first TS of the aqueous AlCl2(H2O)-OAl(OH)2(H2O) + HCl reaction (Al-O bond breaking, cluster model of Al2O3), 3 further explicit waters, etchant at 1 mol/L, its parts already together, a path on which the metal first binds the new group; at this point: Al-Cl forms and H transfer
functional: ωB97M-V/SMD//B3LYP-D4
Wiberg bond order between the central Al and the leaving O: 0.45
charge of the central Al in Knizia's intrinsic atomic orbital scheme: 1.10 e
IAO charge on the leaving O: -0.88 e
Wiberg bond index of the forming Al–Cl bond: 0.50